aqueous conversion of [Hg(CH2N5)2(H2O)2] (distorted seesaw, singlet, ligand bound by 2 ring N) to [Hg(CH2N5)2(H2O)] (T-shaped, singlet, ligand bound by 2 ring N), balanced by liquid water; ligand, in any protonation state: 5-aminotetrazolate
functional: ωB97M-V/SMD//B3LYP-D4 with no outer waters
remark: not checked against measurements
standard Gibbs energy change (ΔG°, 25 °C): -3.0 kJ/mol

the aqueous conversion of [Mn(NH3)5(H2O)]³⁺ (octahedral, quintet) to [Mn(NH3)5]³⁺ (square pyramidal, quintet), balanced by liquid water
functional: PBE0-D3(BJ)/SMD//B3LYP-D4 with no outer waters
remark: not checked against measurements
standard Gibbs energy change (ΔG°, 25 °C): 20.3 kJ/mol